Simulation summary

formula, symmetry, functional, avg. Im ε_inter for λ from 800 to 2500 nm
orthorhombic Mg3Ir8B6, No. 69, r2SCAN, 27
orthorhombic MgRuZn4, No. 71, r2SCAN, 19
orthorhombic VRh2Ir, No. 40, r2SCAN, 48
tetragonal Ti2CrNiIr2Al2, No. 115, r2SCAN, 22
CaYRu2Si2, P4mm, r2SCAN, 20
hexagonal YbCuBi, No. 194, r2SCAN, 14
tetragonal Pd2AgAu9, No. 123, r2SCAN, 15
LuPd2Si, Pnma, r2SCAN, 31
tetragonal CaScHfIr2, No. 119, r2SCAN, 21
Zr2TiPt9, P4/mmm, r2SCAN, 22
tetragonal Hf2Ni2Sn, No. 136, r2SCAN, 40
KHg2-type SrAl2, -, r2SCAN, 25
RuIr2Cu, P4/mmm, r2SCAN, 84
monoclinic Pd8PtGe2, No. 12, r2SCAN, 52
tetragonal Hf5NbSi4, No. 83, r2SCAN, 27
tetragonal Ti2Mn2RuIrSi2, No. 115, r2SCAN, 5.0
orthorhombic CoNiPt, No. 44, r2SCAN, 55
tetragonal SrZrRh, No. 129, r2SCAN, 19
Ti5NbC6, C2/m, r2SCAN, 9.7
LaCu4GeP2, P4/nmm, r2SCAN, 21
monoclinic Ca2GaAl2, No. 12, r2SCAN, 25
CaAg9Bi2, R-3m, r2SCAN, 52
Ca2Pt2Si3, Cmcm, r2SCAN, 18
orthorhombic Ba3Ga2Pb2, No. 71, r2SCAN, 13